First-principles data

A magnesium atom occupying a silicon lattice site (Mg_Si) in hexagonal chromium disilicide (1 out of 18) was studied in DFT-PBEsol (remark: doubtful), where its substitution energy equals 1.76 eV.

P substituting for S (site 3 of 4) in Hf3NbS8 [P-3m1] (1 in 24) was studied in rVV10, where its substitution energy equals 2.77 eV.

Within DFT-HSE06, Ge substituting for Ga (site 4 of 4) in HgGa4Sb4Se [R3m] (1 in 16) (remark: doubtful: it includes the strain energy of another functional's geometry) is found to have a substitution energy of 1.35 eV.

A vanadium atom occupying a titanium lattice site (site 1 of 2) in Ba4Ti3O10 [#42] (1 out of 6) was studied in DFT-PBEsol, where its substitution energy equals 2.37 eV.

Within PET-OMat-S+D3(BJ) (machine-learned potential), a vanadium atom occupying a molybdenum lattice site (next to 3 S and 3 Se) in WMo2S3Se3 [#156] (1 out of 8) is found to have a substitution energy of -0.14 eV.

A germanium atom occupying a gallium lattice site (Ge_Ga) in BaMnGa3 [#123] (1 out of 18) was studied in r2SCAN+rVV10 (remark: doubtful), where its substitution energy equals -0.19 eV.

An aluminum atom occupying a silicon lattice site (Al_Si) in Ag2CuSiS4 [#82] (1 out of 4) was studied in DFT-r2SCAN, where its substitution energy equals -0.32 eV.

A carbon atom occupying a boron lattice site (C_B) (site 2 of 2) in boron disulfide [#14] (1 out of 8) was studied in DFT (LDA), where its substitution energy equals 3.24 eV.

Within MS0, Ge substituting for Al in AlB2As3 [I-4m2] (1 in 9) (remark: doubtful: it includes the strain energy of another functional's geometry) is found to have a substitution energy of 1.93 eV.

Within DFT-HSE06, Ge substituting for P in LiZnPO4 [I-4] (1 in 5) (remark: doubtful: it includes the strain energy of another functional's geometry) is found to have a substitution energy of 6.40 eV.

Within DFT-PBEsol, an aluminum atom occupying an iron lattice site (Al_Fe) in YFe2Ge2 [#139] (1 out of 10) is found to have a substitution energy of 0.28 eV.

A copper atom occupying a cadmium lattice site (Cu_Cd) in chalcopyrite cadmium silicon phosphide (1 out of 8) was studied in r2SCAN+SOC, where its substitution energy equals 1.02 eV.